Computed values

chalcopyrite CuInSe2 [I-42d], neutral In vacancy, 32-atom cell, from the pure elements / AM05 / defect formation energy 2.4 eV
Ga2PAs [C2], C substituting for P (site 3 of 3), 1 in 9 / GGA-PBE / substitution energy E_sub 2.7 eV
w-BN [P63mc], (11-20) facet, 5.1 Å film / HSE06@PBE / IP 7.5 eV
Li2Zn2SbP [P-4m2] / PET-MAD-S 1.6 (machine-learned potential) / G_H 40.01 GPa / Hill-averaged Young's modulus 95.80 GPa / ΔH_mix relative to LiZnP (F-43m) and LiZnSb (F-43m) 42.30 meV per atom / ν (Hill average) 0.197 / longitudinal sound velocity v_l (polycrystalline) 4.844 km s⁻¹ / transverse acoustic velocity v_T in polycrystalline form 2.975 km s⁻¹
CoCu [P-6m2], (11-20) facet, 6.1 Å film / GGA-PBEsol / vacuum work function 4.6 eV
Sn2Pb2Si4C5Ge3 [Pm] / GGA-PBEsol / density of states within about 0.4 eV of the Fermi energy 0.202 states/eV per atom / ΔH_mix relative to Sn4Si4C5Ge3 (Pm) and Pb4Si4C5Ge3 (Pm) -15.11 meV per atom
TiNb4CN4 [C2/m], neutral niobium vacancy (VNb) (next to 2 C and 4 N), 30-atom cell, from the pure elements / GGA-PBEsol / defect formation energy 2.0 eV
Nb2W2MoS10, arsenic substituting for sulfur (AsS) (site 4 of 5) in a sheet, 1 in 20 / r²SCAN / unit cell dimension a 3.267 Å / cell parameter along the b axis 14.27 Å / thickness d from the bottommost to the topmost atom 3.315 Å / ⟨d_NN⟩ (dopant site, 3-fold coordination) 2.581 Å / ΔA_atom/A_atom 0.348 %
paraelectric SbSI, tin substituting for antimony (SnSb), 1 in 8 / r2SCAN+rVV10 (remark: doubtful: it includes the strain energy of another functional's geometry) / substitution energy E_sub 0.2 eV
CsLiTeO4 [I-4], tantalum substituting for tellurium (TaTe), 1 in 4 / GGA-PBEsol / calculated width of the largest electronic gap close to E_F 2.878 eV / calculated energy gap between occupied and unoccupied states 0.000 eV
TiW2 [Cmmm], (010) facet, 20.2 Å film / r²SCAN / calculated energy gap 0.0 eV
SnGe2STe2 [Cm] / WC (remark: doubtful) / direction-averaged hole mass m_h (harmonic mean) 0.164 m_0
tetragonal TlInSe2 [I4/mcm], (101) surface, 10.4 Å film / r²SCAN (remark: doubtful: it includes the strain energy of another functional's geometry) / E_surf 0.5 J/m²
Zr4CrN5 [Immm], (010) surface, 9.0 Å film / HSE / calculated energy gap 0.0 eV
layered LiCoO2, (11-20) facet, 7.0 Å film / LAK / IP 4.8 eV
CuZnS2 [P-4m2], neutral antisite zinc on the copper sublattice (ZnCu), 32-atom cell / r²SCAN / density of states within about 0.4 eV of the Fermi energy 0.519 states/eV per atom
PbCdTe2 [R3m] / PBE+D3(BJ) / formation energy from the elements -0.1 eV per atom
ZrSnTe4 [P2/m] / r2SCAN+rVV10 / density of states within about 0.2 eV of the Fermi energy 0.379 states/eV per atom
ordered Al0.5In1.5O3 [Cm] / GGA-PBE / average electron effective mass 0.18 m_0
ordered Hf0.5Zr0.5N [P-3m1] / DFT-LDA (remark: doubtful: it includes the strain energy of another functional's geometry) / formation energy from the elements -2.2 eV per atom
ordered AlSe0.5S0.5 [R3m], two-dimensional structure, 2 layers / PBE+D3(BJ) / cleavage energy E_cl 0.3 J/m²
Nb2AlC MAX phase [P63/mmc], cadmium substituting for aluminum (CdAl), under -0.75% of biaxial strain in the (0001) plane (on the ordered crystal's own axes), 1 in 8 / DFT-LDA (remark: doubtful: it includes the strain energy of another functional's geometry) / substitution energy E_sub 1.0 eV
Cd5SSe4 [R3m] / GGA-PBE / average electron effective mass 0.06 m_0
Cd3ZnSe3S [Pm] / revTPSS (remark: doubtful: it includes the strain energy of another functional's geometry) / formation energy from the elements -0.6 eV per atom